Mo(110) + 0.5 ML O (3-fold hollow, 2×1), one impact of a neutral 25 eV Xe atom, normal incidence, aimed 0.1 Å from the highest Mo atom, on a line passing 1.77 Å from O 1.1 Å above the top and 1.78 Å from O 1.1 Å above the top, slab at 0 K, depth measured below the host's highest atom, negative above it / r²SCAN molecular dynamics (remark: one trajectory, not a mean) / projectile KE after 73.3 fs: 1.56 eV / projectile KE after 115.2 fs: 1.07 eV / projectile KE after 199.2 fs: 1.47 eV / projectile KE after 282.2 fs: 1.72 eV / projectile KE after 360.2 fs: 1.65 eV / projectile KE after 444.2 fs: 1.46 eV
clean (111) surface of palladium, surface Pd atom (bonded to 2 H and 9 Pd; 0.1 Å above the adsorbate-free surface's top heavy atom) beside reacted H2 (split into 2 × H (on Pd)), coverage = 0.95/nm2 / RPBE ΔSCF on r²SCAN+rVV10 geometries (remark: other products may be lower) / E$_{B}$(Pd 3d5/2) (E$_{F}$ = 0, calibrated to one experimental line): 335.24 eV / XPS chemical shift of Pd 3d5/2 from the substrate component: 0.16 eV
monoclinic HfO$_{2}$ (space group P2$_{1}$/c), Sn$_{Hf}$-In$_{Hf}$ complex, charge 0, spin 1/2, about C1 symmetry, nucleus: O with 2 Hf at 2.01 to 2.04 Å and 1 In at 2.20 Å, 2.8 Å from the atom with the most spin / r²SCAN on HSE06 geometries (remark: a lower, rearranged state exists) / ¹⁷O NQCC: 0.54 MHz / Voronoi spin population of the atom: 0.045 electrons
4H-CSi, Ti$_{Si}$-O$_{C}$ complex, 4H polytype, charge -1, spin 1/2, on the hexagonal site of C and the quasi-cubic site of Si, about Cs symmetry, nucleus: O with 2 Si at 1.68 Å and 1 Ti at 2.04 Å, part of the defect, 2.04 Å from the atom with the most spin / DD-PBE0 on HSE06 geometries (remark: the sign means little, as η is near 1) / ¹⁷O NQCC: 6.19 MHz
polar orthorhombic (Pca21) HfO2 with Ca on 6.25% of the cation sites and W on 6.25% of the cation sites, stress-free, one quasi-random Hf28Ca2W2O64 cell, single domain, axis 1 the long one and 3 along the polarization as counted from fluorite / r²SCAN+rVV10 (remark: not checked against measurements) / elastic tensor component C$_{44}$: 91 GPa / elastic tensor component C$_{55}$: 90 GPa / elastic tensor component C$_{66}$: 129 GPa
amorphous In-Zn-O with In:Zn = 5:1, In atom (bonded to 6 O at 2.11 to 2.44 Å), defect-free, melt-quenched sample 4 / HSE06 on r²SCAN geometries (remark: such values missed their lab check, which had only other elements; a learned potential made the glass) / C_Q(¹¹⁵In): 171 MHz
amorphous In-Zn-O with In:Zn = 1:2, In atom (bonded to 4 O; to 5 O without the defect; 2.44 Å from the defect) at an O vacancy (charge +2; the missing O was bonded to 1 In and 3 Zn; nearest metals Zn at 2.3 Å, In at 2.4 Å, Zn at 2.8 Å, Zn at 2.9 Å and Zn at 3.0 Å) / r²SCAN (remark: not checked against measurements; a learned potential made the glass; without the cell's charged background, about 0.2 eV higher per unit of positive charge; with the core hole its sign may differ) / In 1s BE shift (initial state only) vs. mean In BE of the defect-free film: 0.63 eV / initial-state chemical shift of the In 1s XPS binding energy from the same atom's defect-free value: 0.49 eV
an antiparallel bilayer of MgBr2 on GaSe in AbbA CbA stacking, sites lettered from the bottom, anions in capitals, strained to a common lattice / optB86b-vdW (remark: not checked against measurements; sensitive to the choice of valence shells) / energy with respect to the AbbA BaC stacking configuration: -1.91 meV per unit cell / vertical separation between the closest atomic planes of neighboring layers: 3.252 angstrom
amorphous oxide with a metal composition of In:Ga:Zn = 2:3:1, O atom (bonded to 2 In and 2 Ga at 1.87 to 2.40 Å), defect-free, melt-quenched sample 3 / r²SCAN (remark: such values missed their lab check; a learned potential made the glass; the sign means little, as η is near 1) / ¹⁷O C_Q: 2.39 MHz / quadrupolar asymmetry parameter η$_{Q}$: 0.94
low-density amorphous InGaZnO$_{4}$ (5.53 g/cm³), O atom (bonded to 3 In and 1 Zn; 3.21 Å from the defect) at an O vacancy with one H 3.2 Å away (charge -1; as H on metal; the missing O was bonded to 3 In and 1 Ga; the metals nearest to the vacant site are Zn at 1.4 Å, In at 1.8 Å, In at 2.3 Å, Ga at 3.0 Å and Ga at 3.5 Å) / r²SCAN (remark: not checked against measurements; a learned potential made the glass; metals trap two of the electrons, and in HSE06 such forms are almost never as stable as charge +1; includes a lasting rearrangement of the glass; without the cell's charged background, about 0.2 eV higher per unit of positive charge; with the core hole its sign may differ) / O 1s BE shift (initial state only) vs. mean O BE of the defect-free film: -0.35 eV / initial-state chemical shift of the O 1s XPS binding energy from the same atom's defect-free value: -0.01 eV
NTa (space group P-62m), rhenium diffusion via vacancies, Ta-substitutional, in a pair with V_Ta, rich limits at Δμ$_{i}$ = 0 or zero vacancy formation energy, whichever is reached first, without other compounds / PBEsol on r²SCAN geometries (remark: the same calculation in r2SCAN missed its lab check; may not be converged with the cell's size; diffusion in real samples may be far faster) / diffusion activation energy at the equilibrium vacancy concentration under Ta-rich conditions: 6.22 eV / diffusion activation energy at the equilibrium vacancy concentration under N-rich conditions: 3.53 eV
2H-WS$_{2}$ (space group P63/mmc) with F replacing 2.08% of the S atoms (7.7×10²⁰ cm⁻³), no SOC, bulk layered, periodic neutral dopants at the undoped r2SCAN+rVV10 lattice constants, m site / LAK on r²SCAN+rVV10 geometries (remark: not checked against measurements; another form is close in energy, and other methods may prefer it) / calculated mean energy of the majority-spin in-gap impurity band above the valence band maximum: 0.14 eV / calculated low-energy edge of the spin-majority impurity band (IB) in the forbidden gap, measured from the VB top: 0.09 eV / calculated top of the majority-spin in-gap impurity band relative to the VBM: 0.15 eV / degree of filling of the spin-majority impurity band in the forbidden gap: 100 % / F-projected weight of the in-gap impurity band (majority spin): 6 % / weight of the majority-spin in-gap impurity band on the neighbors of F: 61 %
amorphous Ga-Zn-O with Ga:Zn = 1:5, O atom (neighbours Zn at 1.95 Å (which has 4 O), Zn at 1.97 Å (4 O), Zn at 1.99 Å (4 O), Zn at 2.01 Å (4 O); 2.16 Å from the defect) at an O vacancy (charge +2; the missing O was bonded to 4 Zn; nearest metals Zn at 2.1 Å, Zn at 2.4 Å, Zn at 2.5 Å, Zn at 2.5 Å and Zn at 3.0 Å) / HSE06 on r²SCAN geometries (remark: such values missed their lab check; a learned potential made the glass) / ¹⁷O C_Q: -1.24 MHz / quadrupolar asymmetry parameter η$_{Q}$: 0.51
diamond-cubic Ge (space group Fd-3m), Bi on Ge's site next to interstitial F, at the measured lattice, charge 0, atom: Ge with 1 F at 1.94 Å, 3 Ge at 2.45 Å and 1 Bi at 2.80 Å, 1.9 Å from the defect / PBEsol ΔSCF on r²SCAN geometries (remark: such values missed their lab check; one k-point can split like atoms by about 0.3 eV) / Ge 2p binding energy shift with respect to the pristine bulk: 0.20 eV
zircon-type O$_{4}$SiZr, Y$_{Zr}$-P$_{Si}$ complex, charge +1, spin 1/2, about Cs symmetry, nucleus: Si with 4 O at 1.59 to 1.69 Å, 1.69 Å from the atom with the most spin / DD-PBE0 on HSE06 geometries / Voronoi spin population of the atom: -0.015 electrons
clean NiSi(010) surface (indexed in Pnma with b as the shortest axis), C atom (bonded to 3 H and N; C-N 1.45 Å; one of 8 alike) of intact adsorbed Ta(NMe2)5, coverage = 0.44/nm2 / r²SCAN ΔSCF on r²SCAN+rVV10 geometries (remark: not checked against measurements; the thin slab distorts; the surface is metastable, as it has a lower form; at best metastable, as a reacted form is lower) / initial-state part of the C 1s shift (relative to C bonded to 3 H and N in gaseous Ta(NMe2)5, after adding the adsorbate-free surface's work function): 2.15 eV